Computed values

Al5NP4 (space group Imm2), +0.8% uniaxial strain along [010] | PET-OMAD-S (machine-learned potential) | energy relative to the unstrained structure 0.538 meV/atom | uniaxial stress (tension positive) 1.100 GPa
GeSiCSn (space group P3m1), +1.6% biaxial strain in the (0001) plane | PBE | lattice parameter a 3.827 Å | c 12.34 Å | volumetric mass density 4.909 g/cm3 | average distance from each atom to its closest neighbor 2.209 Å | minimum distance from C to its nearest neighbors 1.900 Å | longest C bond length in the first coordination shell 2.311 Å